Calculated properties

Ag$_2$TeS (space group Cmc2$_1$), (100) surface plane, 4.4 Å film by LDA → E$_{vac}$ − E$_{CBM}$ 3.89 eV
Ni4ZnO5 (space group Immm), (001) surface, 14.6 Å film by r2SCAN (remark: not the ground state) → E$_{vac}$ − E$_{CBM}$ 4.26 eV
ZnBi2O4 (space group C2/m), (010) surface, 6.8 Å film by r²SCAN+rVV10 → E$_{vac}$ − E$_{CBM}$ 3.04 eV
vanadium(III) oxyfluoride (space group P4$_1$2$_1$2), (001) surface plane, 12.1 Å film by r2SCAN → E$_{vac}$ − E$_{CBM}$ 3.63 eV
BaCuSbSe$_3$ (space group P2$_1$/m), (010) surface plane, 6.2 Å film by HSE06 → E$_{vac}$ − E$_{CBM}$ 3.27 eV
In$_4$PAs$_3$ (space group Pmn2$_1$), (100) surface plane, 10.7 Å film by r2SCAN → E$_{vac}$ − E$_{CBM}$ 4.07 eV
orthorhombic-I hafnium oxide, (010) surface plane, 15.0 Å film by N12 → E$_{vac}$ − E$_{CBM}$ 3.12 eV [measured: HfO2 (phase not stated): electron affinity 2.7 eV]
CaZnSi (space group P6$_3$/mmc), (11-20) surface plane, 4.2 Å film by r²SCAN+rVV10 → E$_{vac}$ − E$_{CBM}$ 3.14 eV